Al19 Ni5 Y3 (Cmcm) | DFT (r2SCAN) | nearest neighbours (Ni–Al): 2.35 Å | nearest neighbours (Al–Al): 2.59 Å | nearest neighbours (Y–Al): 3.04 Å
Ta1 W3 (Immm) | DFT (r2SCAN) | nearest neighbours (W–W): 2.74 Å | nearest neighbours (Ta–W): 2.77 Å
Cl4 F1 Np2 O2 (Cmmm) | DFT (r2SCAN) | nearest neighbours (Np–O): 2.04 Å | nearest neighbours (Np–F): 2.30 Å | nearest neighbours (Np–Cl): 2.70 Å
Ba6 Er2 Ga4 O15 (P2/c) | DFT (r2SCAN) | nearest neighbours (Ga–O): 1.80 Å | nearest neighbours (Er–O): 2.19 Å | nearest neighbours (Ba–O): 2.51 Å
Cl1 Rb1 Te2 Th1 (P2_1/m) | r²SCAN+rVV10 | nearest neighbours (Th–Cl): 2.67 Å | nearest neighbours (Th–Te): 3.08 Å | nearest neighbours (Rb–Cl): 3.23 Å
TlCeI4 (C2/m) | r²SCAN+rVV10 | nearest neighbours (Ce–I): 3.09 Å | nearest neighbours (Tl–I): 3.46 Å
Br1 Ca1 Ge1 (R-3m) | r²SCAN+rVV10 | nearest neighbours (Ge–Ge): 2.56 Å | nearest neighbours (Ca–Br): 2.86 Å
Ba2CuGa3Al4 (P-4m2) | DFT (r2SCAN) | nearest neighbours (Cu–Al): 2.59 Å | nearest neighbours (Ga–Al): 2.59 Å | nearest neighbours (Ba–Ga): 3.42 Å
Al9 Ni3 Y2 (Cmcm) | DFT (r2SCAN) | nearest neighbours (Ni–Al): 2.48 Å | nearest neighbours (Y–Al): 2.96 Å
BiSc6Se2S3 (C2/m) | DFT (r2SCAN) | nearest neighbours (Sc–S): 2.55 Å | nearest neighbours (Sc–Se): 2.78 Å | nearest neighbours (Bi–Sc): 2.89 Å
Gd2 O4 Si1 Te1 (Pbcm) | DFT (r2SCAN) | nearest neighbours (Si–O): 1.63 Å | nearest neighbours (Gd–O): 2.43 Å | nearest neighbours (Gd–Te): 3.12 Å
Cd1 Cl6 In2 Pb1 (P4mm) | r²SCAN+rVV10 | nearest neighbours (Cd–Cl): 2.46 Å | nearest neighbours (Pb–Cl): 2.78 Å | nearest neighbours (In–Cl): 3.18 Å
Cr1 Ir1 O4 (Cmmm) | r²SCAN+U | nearest neighbours (Ir–O): 1.93 Å | nearest neighbours (Cr–O): 1.94 Å
CsTl2PuCl6 (P21/c) | r²SCAN+U | nearest neighbours (Pu–Cl): 2.73 Å | nearest neighbours (Tl–Cl): 3.14 Å | nearest neighbours (Cs–Cl): 3.37 Å
Ca1 Cl6 K1 Ru1 (P-31c) | r²SCAN+rVV10 | nearest neighbours (Ru–Cl): 2.38 Å | nearest neighbours (Ca–Cl): 2.72 Å | nearest neighbours (K–Cl): 3.06 Å
Cl7 Mo3 S1 (Cm) | r²SCAN+U+rVV10 | nearest neighbours (Mo–S): 2.46 Å | nearest neighbours (Mo–Cl): 2.47 Å